DFT results

At the RPBE level, the (0001) surface of Ti2Mo5S13 (P63/m) shows an adsorption energy of intact H2 (RPBE) of -0.20 eV.